According to r2SCAN+rVV10, cubic Si(111) covered by rhombohedral RbNdSe2(0001), fit 2 has a shortest interatomic distance across the interface of 3.43 angstrom.

At the r2SCAN+rVV10 with HSE06 band edges level, fcc Cu(100)/TiO2(100) (P42/mnm), fit 3 (remark: this method failed a lab check: a barrier's change between two metals on one substrate) shows a barrier height Φ_Bn of 0.465 eV and a barrier height Φ_Bp of 2.91 eV.

At the r2SCAN+rVV10 with HSE06 band edges level, tetragonal K2HgO2(110) on top of TiO2(101) (P42/mnm), fit 2 shows a barrier height for holes going from K2HgO2 to TiO2 of 0.0271 eV and a barrier height for electrons going from TiO2 to K2HgO2 of -0.0607 eV.

According to r2SCAN+rVV10 with HSE06 band edges, α-Ge3N4(10-10) on top of cuprite Cu2O(110) has a barrier height for holes going from Ge3N4 to Cu2O of -0.693 eV and a barrier height for electrons going from Cu2O to Ge3N4 of 1.18 eV.

According to a dielectric-dependent hybrid+SOC, β-Al0.75In0.5Ga0.75O3/β-Al0.25Ga1.75O3 on β-Al0.5Ga1.5O3(010) (remark: this method failed a lab check: barrier for holes) has a barrier height for holes going from β-Al0.75In0.5Ga0.75O3 to β-Al0.25Ga1.75O3 of 0.0869 eV.

According to r2SCAN+rVV10, Fm-3m BaSe(100) on Fm-3m SrTe(100) has an ideal work of separation (W_sep) of 0.855 J/m², a shortest interatomic distance across the interface of 3.22 angstrom and an interface dipole potential step ΔV of -0.677 eV.

According to r2SCAN+rVV10, hexagonal WC(10-10) covered by monoclinic Ir4Si5(001), fit 3 has an ideal work of separation (W_sep) of 3.65 J/m², a shortest interatomic distance across the interface of 1.85 angstrom and a contact potential difference V_CPD of -0.336 eV.

At the r2SCAN+rVV10 level, rhombohedral BaTiO3(11-20) covered by tetragonal PrOCl(001) shows an ideal work of separation (W_sep) of 1.05 J/m², a shortest interatomic distance across the interface of 2.41 angstrom and an interface dipole potential step ΔV of 0.848 eV.

At the r2SCAN+rVV10 level, cubic Si(111) covered by orthorhombic ScAlN2(010) [wurtzite (10-10)] shows an ideal work of separation (W_sep) of 2.26 J/m², a shortest interatomic distance across the interface of 1.81 angstrom and an interface dipole potential step ΔV of -3.04 eV.

According to r2SCAN+rVV10 with HSE06 band edges, the 2D heterostructure WSSe/WSeS (remark: this method failed a lab check: barrier for holes) has a barrier height for holes going from WSeS to WSSe of -0.659 eV.

At the r2SCAN+rVV10 with HSE06 band edges level, tetragonal BaCu2O2(100) on top of columbite CaNb2O6(100) shows a barrier height for holes going from BaCu2O2 to CaNb2O6 of 2.39 eV and a barrier height for electrons going from CaNb2O6 to BaCu2O2 of -0.313 eV.

According to r2SCAN+rVV10 with HSE06 band edges, cubic ZnSe(110) on top of ilmenite-type CaSnO3(10-14) has a barrier height for holes going from ZnSe to CaSnO3 of 2.19 eV and a barrier height for electrons going from CaSnO3 to ZnSe of -0.274 eV.